DFT results

Calculations on Sr2GdRuO6 (C2/m) with DFT-r2SCAN yield a quadrupole coupling size (Gd) of 174 MHz, a highest NQR line (Gd) of 89.0 MHz, a field gradient Vzz (Ru) of 0.75 ×10²¹ V/m², a field gradient's asymmetry (Ru) of 0.43, a quadrupole coupling size (Ru) of 8.38 MHz and a highest NQR line (Ru) of 2.43 MHz.

With DFT-r2SCAN, we obtain for CaRuGe2 (P21/m) a quadrupole coupling size (Ru) of 36.3 MHz and a highest NQR line (Ru) of 10.0 MHz.

Calculations on hexagonal ZrTiAl (P63/mmc) with DFT-r2SCAN yield a quadrupole coupling size (Ti) of 22.7 MHz, a highest NQR line (Ti) of 4.86 MHz, a field gradient Vzz (Al) of 1.24 ×10²¹ V/m², a field gradient's asymmetry (Al) of 0.00, a quadrupole coupling size (Al) of 4.38 MHz and a highest NQR line (Al) of 1.31 MHz.

Calculations on monoclinic MnNiP6 (C2/m) with DFT-r2SCAN yield a quadrupole coupling size (Ni) of 9.67 MHz and a highest NQR line (Ni) of 5.06 MHz.

With r2SCAN+rVV10, we obtain for orthorhombic Cs2RbOCl (Cmcm) a quadrupole coupling size (Rb) of 42.0 MHz, a highest NQR line (Rb) of 22.4 MHz, a field gradient Vzz (O) of 1.81 ×10²¹ V/m², a field gradient's asymmetry (O) of 0.20, a quadrupole coupling size (O) of 1.12 MHz and a highest NQR line (O) of 0.334 MHz.

With DFT-r2SCAN, we obtain for Bi2ReO6 (Aea2) a quadrupole coupling size (Re) of 711 MHz and a highest NQR line (Re) of 207 MHz.

Calculations on rhombohedral KLiAl2Cl8 (R-3) with r2SCAN+rVV10 yield a quadrupole coupling size (Li) of 0.0099 MHz, a highest NQR line (Li) of 0.005 MHz, a field gradient Vzz (Al) of 0.069 ×10²¹ V/m², a field gradient's asymmetry (Al) of 0.00, a quadrupole coupling size (Al) of 0.244 MHz and a highest NQR line (Al) of 0.073 MHz.

Calculations on rhombohedral SrCa2Cu2Si2 (R-3m) with DFT-r2SCAN yield a quadrupole coupling size (Ca) of 3.03 MHz, a highest NQR line (Ca) of 0.650 MHz, a field gradient Vzz (Cu) of 8.47 ×10²¹ V/m², a field gradient's asymmetry (Cu) of 0.00, a quadrupole coupling size (Cu) of 45.0 MHz and a highest NQR line (Cu) of 22.5 MHz.

Calculations on tetragonal CsInGe (P4/nmm) with DFT-r2SCAN yield a quadrupole coupling size (In) of 83.6 MHz, a highest NQR line (In) of 13.9 MHz, a field gradient Vzz (Ge) of -4.10 ×10²¹ V/m², a field gradient's asymmetry (Ge) of 0.00, a quadrupole coupling size (Ge) of 19.5 MHz and a highest NQR line (Ge) of 3.24 MHz.

Calculations on triclinic LiAg2MnCl6 (P1) with r2SCAN+U yield a quadrupole coupling size (Mn) of 26.2 MHz and a highest NQR line (Mn) of 7.63 MHz.

Calculations on CsPdTe (C2/m) with r2SCAN+rVV10 yield a quadrupole coupling size (Pd) of 73.5 MHz, a highest NQR line (Pd) of 19.8 MHz, a field gradient Vzz (Te) of -36.2 ×10²¹ V/m² and a field gradient's asymmetry (Te) of 0.15.

Calculations on hexagonal SrMgZn2 (P63/mmc) with DFT-r2SCAN yield a quadrupole coupling size (Mg) of 9.86 MHz, a highest NQR line (Mg) of 2.96 MHz, a field gradient Vzz (Zn) of 4.41 ×10²¹ V/m², a field gradient's asymmetry (Zn) of 0.00, a quadrupole coupling size (Zn) of 13.0 MHz and a highest NQR line (Zn) of 3.90 MHz.

Calculations on tetragonal Ca2Pd5Au2In (P4/mbm) with DFT-r2SCAN yield a quadrupole coupling size (In) of 214 MHz and a highest NQR line (In) of 35.7 MHz.

With DFT-r2SCAN, we obtain for tetragonal ScRuGa5 (P4/mmm) a quadrupole coupling size (Ru) of 10.7 MHz and a highest NQR line (Ru) of 3.21 MHz.

Calculations on tetragonal ScPd9Bi2 (P4/mmm) with DFT-r2SCAN yield a quadrupole coupling size (Bi) of 81.3 MHz and a highest NQR line (Bi) of 13.6 MHz.

With r2SCAN+rVV10, we obtain for CH8BeF4LiNO (P21/c) a quadrupole coupling size (O) of 8.15 MHz, a highest NQR line (O) of 2.22 MHz, a field gradient Vzz (N) of 2.10 ×10²¹ V/m², a field gradient's asymmetry (N) of 0.18, a quadrupole coupling size (N) of 1.04 MHz and a highest NQR line (N) of 0.824 MHz.

With DFT-r2SCAN, we obtain for rhombohedral LaMgAg4In2 (R-3m) a quadrupole coupling size (Mg) of 2.10 MHz, a highest NQR line (Mg) of 0.630 MHz, a field gradient Vzz (In) of 2.15 ×10²¹ V/m², a field gradient's asymmetry (In) of 0.00, a quadrupole coupling size (In) of 40.1 MHz and a highest NQR line (In) of 6.69 MHz.

With DFT-r2SCAN, we obtain for rhombohedral Ba6Al5N (R-3c) a quadrupole coupling size (N) of 0.484 MHz and a highest NQR line (N) of 0.363 MHz.

Calculations on monoclinic Ca4RuIn (C2/c) with DFT-r2SCAN yield a quadrupole coupling size (In) of 143 MHz and a highest NQR line (In) of 23.7 MHz.

Calculations on tetragonal Au2Al2Bi (I4/mmm) with DFT-r2SCAN yield a quadrupole coupling size (Bi) of 115 MHz and a highest NQR line (Bi) of 19.1 MHz.

Calculations on SrZr2F11 (Ibam) with DFT-r2SCAN yield a quadrupole coupling size (Zr) of 37.4 MHz and a highest NQR line (Zr) of 10.0 MHz.

With r2SCAN+U, we obtain for triclinic CoTi(PO4)2 (P-1) a quadrupole coupling size (Ti) of 33.3 MHz and a highest NQR line (Ti) of 6.71 MHz.

With r2SCAN+rVV10, we obtain for rhombohedral BaSrPI (R3m) a quadrupole coupling size (I) of 26.2 MHz and a highest NQR line (I) of 7.86 MHz.

Calculations on tetragonal Cs2AuHCl6 (I4/mmm) with r2SCAN+rVV10 yield a quadrupole coupling size (H) of 0.031 MHz and a highest NQR line (H) of 0.023 MHz.

With DFT-r2SCAN, we obtain for LiCuV4O12 (C2) a quadrupole coupling size (Cu) of 2.19 MHz and a highest NQR line (Cu) of 1.14 MHz.

With DFT-r2SCAN, we obtain for tetragonal LaZrGa (P4/nmm) a quadrupole coupling size (Zr) of 3.25 MHz, a highest NQR line (Zr) of 0.974 MHz, a field gradient Vzz (Ga) of 1.66 ×10²¹ V/m², a field gradient's asymmetry (Ga) of 0.00, a quadrupole coupling size (Ga) of 6.87 MHz and a highest NQR line (Ga) of 3.43 MHz.

Calculations on monoclinic Am(SO4)(OH) (P21/c) with DFT-r2SCAN yield a quadrupole coupling size (S) of 2.52 MHz and a highest NQR line (S) of 1.31 MHz.

With DFT-r2SCAN, we obtain for orthorhombic TiFe14Al (Cmmm) a quadrupole coupling size (Al) of 1.67 MHz and a highest NQR line (Al) of 0.488 MHz.

With DFT-r2SCAN, we obtain for tetragonal MgNiIn5 (P4/mmm) a quadrupole coupling size (Ni) of 1.60 MHz and a highest NQR line (Ni) of 0.801 MHz.

With r2SCAN+rVV10, we obtain for orthorhombic Rb2KGaBi2 (Ibam) a quadrupole coupling size (K) of 3.27 MHz, a highest NQR line (K) of 1.81 MHz, a field gradient Vzz (Ga) of 0.40 ×10²¹ V/m², a field gradient's asymmetry (Ga) of 0.12, a quadrupole coupling size (Ga) of 1.67 MHz and a highest NQR line (Ga) of 0.839 MHz.

Calculations on monoclinic K2Cr2TiS6 (C2/m) with DFT-r2SCAN yield a quadrupole coupling size (Cr) of 2.25 MHz, a highest NQR line (Cr) of 1.20 MHz, a field gradient Vzz (Ti) of -0.29 ×10²¹ V/m², a field gradient's asymmetry (Ti) of 0.21, a quadrupole coupling size (Ti) of 1.76 MHz and a highest NQR line (Ti) of 0.375 MHz.

Calculations on tetragonal Cu2MgAlS4 (I-42m) with DFT-r2SCAN yield a quadrupole coupling size (Mg) of 1.93 MHz, a highest NQR line (Mg) of 0.580 MHz, a field gradient Vzz (Al) of -0.49 ×10²¹ V/m², a field gradient's asymmetry (Al) of 0.00, a quadrupole coupling size (Al) of 1.74 MHz and a highest NQR line (Al) of 0.522 MHz.